Simulation summary

DFT-r2SCAN run on Zr3TaC4 (C2/m) finished: E_f = -0.96 eV atom⁻¹
r2SCAN+rVV10 run on Ba4Pt2HfTiO12 (R3m) finished: net magnetic moment μ = 0.00 Bohr magnetons per atom
DFT-r2SCAN run on LaPtIn2 (Cmcm) finished: E_f = -0.90 eV atom⁻¹
DFT-r2SCAN run on TaV3O10 (P4), neutral O vacancy (remark: unsure) finished: change in net magnetic moment per vacancy = 0.00 μB
DFT-HSE06 run on ScAs2I9 (P1) finished: computed minimum direct band gap = 2.80 eV
DFT-r2SCAN run on Ga2Si2O7 (C2/m) finished: electronic dielectric permittivity εel (r2SCAN meta-GGA) = 3.22
r2SCAN+rVV10 run on Ba2SrTeO6 (C2/m) finished: E_f = -2.65 eV atom⁻¹
DFT-r2SCAN run on neodymium(III) hydroxide (P63/m) finished: ρ = 4.84 g/cm³, decomposition energy ΔEd (compound minus competing phases) = -53 meV atom⁻¹ [lab value: density 4920 kg/m³ (hexagonal)]